DFT results

1. Zr₂GaBi (Amm2), (010) surface plane, 3.9 Å slab: PBE WF 3.97 eV
2. La2C2IBr, sheet: PBE (remark: doubtful) WF 4.67 eV
3. Pd₂PtCo₃O₆ (C2/m), (100) surface plane, 14.7 Å slab: PBEsol WF 4.90 eV
4. Co₃Pd₂ (I4/mmm), (110) surface plane, 5.5 Å slab: PBEsol WF 4.88 eV
5. MnSiSb₂ (P3m1), (112̄0) surface plane, 4.0 Å slab: vdW-DF2 WF 4.73 eV
6. Hf2Ta3C5 (Immm), (010) surface, 4.5 Å film: PBEsol WF 3.26 eV
7. NbMoS4 (Cm), sheet, 2 layers: PBE+D3(BJ) WF 6.01 eV
8. B1 lead sulphide, (110) surface plane, 10.4 Å slab: PBEsol (remark: doubtful) WF 4.34 eV; vs measured: PbS (Fm-3m): work function 4.8 eV
9. TiWRu₂ (P4/mmm), (110) surface plane, 8.4 Å slab: PBE WF 4.60 eV
10. Ga2Ta3 (P4/mbm), (100) surface, 3.4 Å film: PBEsol WF 4.51 eV
11. ordered Hf₀.₅Zr₀.₅SeTe (Pm), free-standing 2D crystal, 1-layer-thick film: PBEsol WF 4.81 eV
12. CaBi₂ (Cmcm), (001) surface plane, 6.8 Å slab: r2SCAN WF 3.97 eV
13. IrNi2Cu (Pmmm), (110) surface, 4.2 Å film: PBEsol WF 5.25 eV
14. RbRu2Ge2 (Fddd), (010) surface, 5.3 Å film: PBE WF 3.03 eV
15. ordered MoSi₀.₅Ge₀.₅, (100)-cut slab, ≈10 Å thick, Mo → W substitution at the outermost Mo sites: r2SCAN WF 4.41 eV
16. TiPtSe2Te2 (Pm), sheet, 2 layers: optB88-vdW (remark: doubtful) WF 4.38 eV